formula & symmetry & system & method & change of the net moment by a vacancy [μB] \\
\hline
In$_{2}$Pd & Pm-3m, #221 & neutral Pd-site vacancy & DFT (r2SCAN) & 0.00 \\
NbAg$_{3}$Se$_{4}$ & P-43m, #215 & neutral Ag-site vacancy & r2SCAN+rVV10 & 0.00 \\
Hf2Pt2AlSb & I-42d & neutral Pt vacancy & DFT (r2SCAN) & 0.00 \\
Th3IrIn5 & P-62m & neutral In vacancy & DFT (r2SCAN) & 0.00 \\
Sr$_{3}$Ge$_{2}$Sb$_{4}$ & P2$_{1}$/c, #14 & neutral Sr-site vacancy & DFT (r2SCAN) & 0.00 \\
AlW$_{2}$B$_{2}$ & Pmmn, #59 & neutral Al-site vacancy & DFT (r2SCAN) & 0.00 \\
Al$_{32}$Co$_{15}$Zr$_{12}$ & R3m, #160 & neutral Co-site vacancy & DFT (r2SCAN) & -0.39 \\
FeCu$_{3}$S$_{4}$ & I-42m, #121 & neutral S-site vacancy & r2SCAN+rVV10 & 1.73 \\